Computed values

compound & symmetry & system & functional & remark & result \\
\hline
MgPb$_{2}$SnSe$_{4}$ & No. 12 & (010)-oriented surface, 6.3 Å film & DFT-HSE06 & doubtful: the run may have ended in a false, metastable or unconverged electronic or spin state & calculated band gap 0.00 eV \\
β-NaFeO2-type CdGeN$_{2}$ & - & (010)-oriented surface, 6.9 Å film & DFT-r2SCAN & - & calculated band gap 1.35 eV \\
Co$_{3}$TlInO$_{8}$ & No. 8 & - & DFT-PBEsol & - & energy of mixing from Co3In2O8 and Co3Tl2O8 in the C2/m structure 5.608 meV/atom; Poisson's ratio (Hill average) 0.339; longitudinal speed of sound in a polycrystal 5.890 km/s; transverse speed of sound in a polycrystal 2.907 km/s; elastic Debye temperature 441.3 K \\
D022 TiAl$_{3}$ & - & point defect $\mathrm{Au_{Al}}$ (site 1 of 2), 1 in 27 & AM05 & - & density of states within about 0.4 eV of the Fermi level 0.534 states/eV per atom \\
laurionite-type SrHOI & - & (110)-oriented surface, 9.2 Å film & DFT-HSE06 & - & surface energy 0.31 J/m2 \\
SrLaAs$_{2}$O$_{8}$ & No. 82 & point defect $\mathrm{Sn_{As}}$ (site 1 of 2), 1 in 4 & DFT-HSE06 & doubtful: it includes the strain energy of another functional's geometry & substitution energy 3.38 eV \\
GeO & No. 44 & - & r²SCAN+rVV10 & - & volume 19.8 Å³/atom \\
AuAgCu$_{2}$ & No. 47 & - & EAM (force field) & - & bulk modulus 121 GPa \\
Y$_{4}$Ag & No. 87 & point defect $\mathrm{Ag_{i}}^{×}$, 25-atom cell, Ag-rich & DFT-r2SCAN & - & formation energy 0.67 eV \\
Sc$_{2}$PdZn$_{6}$ & No. 12 & - & DFT-r2SCAN & - & shortest distance between two atoms 2.466 Å \\
Mg$_{2}$Al$_{3}$B$_{10}$ & No. 191 & point defect $\mathrm{Ag_{Mg}}$, 25% Ag & DFT-HSE06 & - & density of states within about 0.4 eV of the Fermi level 0.089 states/eV per atom \\
chalcopyrite AgInTe$_{2}$ & - & point defect $\mathrm{Zn_{In}}$, 1 in 8 & rev-vdW-DF2 & - & calculated gap between filled and empty levels 0.000 eV \\
Nb8Fe & Fmmm & (001) surface, 20.5 Å film & DFT-PBEsol & - & mean distance to the nearest neighbour 2.701 Å; distance between the film's outermost nuclei 18.08 Å; shortest distance between two atoms 2.618 Å \\
ZrCrNi$_{4}$ & No. 216 & point defect $\mathrm{Nb_{Zr}}$, 1 in 4 & DFT-PBEsol & not the ground state & substitution energy 0.77 eV \\
HfS & No. 109 & (100)-oriented surface, 11.8 Å film & r²SCAN+SOC & - & ionization energy 4.20 eV \\
Cs2BrClF2 & I4mm & neutral Cs vacancy (site 2 of 2), 30-atom cell & BLYP & - & net spin moment of the cell 0.996 μB; largest spin moment on one atom 0.078 μB \\
Ca2MoO5 & C2 & (100) surface, 8.6 Å film & DFT (LDA) & - & calculated smallest direct gap 2.892 eV \\
Zr4MoIn3 & P4/mmm & neutral Mo-on-Zr antisite (12-fold site), 32-atom cell, from the pure elements & r²SCAN+D3(BJ) & - & formation energy 2.14 eV \\
Ag$_{2}$InBS$_{4}$ & No. 82 & (100)-oriented surface, 8.3 Å film & SevenNet-l3i5 (machine-learned potential) & - & surface energy 0.47 J/m2 \\
ordered In$_{0.5}$Al$_{0.5}$Se & No. 2 & (100)-oriented surface, 14.8 Å film & HISS & - & ionization energy 5.29 eV \\
LaZnSi & P63/mmc & - & DFT (LDA) & - & density of states within about 0.4 eV of the Fermi level 0.606 states/eV per atom \\
ScGeO & No. 129 & (100)-oriented surface, 7.4 Å film & DFT-r2SCAN & - & mean distance to the nearest neighbour 2.165 Å; distance between the film's outermost nuclei 5.691 Å; shortest distance between two atoms 2.008 Å \\
LiRaFeF6 & P312 & - & DFT-PBEsol & - & volume 15.2 Å³/atom \\
Cu$_{2}$FeSiSe$_{4}$ & No. 42 & - & DFT-r2SCAN & not the ground state & largest spin moment on one atom 3.361 μB \\
HfZr$_{3}$Sn$_{2}$N$_{2}$ & No. 156 & - & DFT-r2SCAN & - & lattice constant a 3.291 Å; lattice constant c 14.62 Å \\
Li2Ba2SbBi & P-6m2 & Mg substituting for Li (next to 3 Bi), 1 in 8 & DFT-r2SCAN & - & lattice constant a 4.968 Å; lattice constant c 9.273 Å; mean distance from the doped site to its 3 nearest neighbours 2.899 Å; change in volume per atom 0.516 % \\
ZnCr2SnO6 & R3 & - & DFT-HSE06 & - & lattice constant a 5.128 Å; lattice constant c 13.74 Å \\
Fe$_{2}$CoNi$_{3}$ & No. 164 & - & DFT-PBEsol & - & density of states within about 0.2 eV of the Fermi level 0.998 states/eV per atom; spin polarisation near the Fermi level -56.54 %; shear modulus (Hill average) 97.81 GPa; Young's modulus (Hill average) 254.5 GPa; elastic constant C11 366.1 GPa; elastic constant C12 154.4 GPa \\
AuSn2Sb & R-3m & (11-20) surface, 4.2 Å film & DFT-r2SCAN & - & surface energy 0.43 J/m2 \\
YMoN$_{3}$ & No. 15 & (001)-oriented surface, 11.5 Å film & N12 & - & electron affinity 3.95 eV \\
TaNi4Ga & C2/m & (010) surface, 11.7 Å film & PET-OMat-S (machine-learned potential) & - & surface energy 2.16 J/m2 \\
MgAuIn & No. 189 & point defect $\mathrm{Au_{Mg}}^{×}$, 27-atom cell & r²SCAN+rVV10 & - & density of states within about 0.4 eV of the Fermi level 0.295 states/eV per atom \\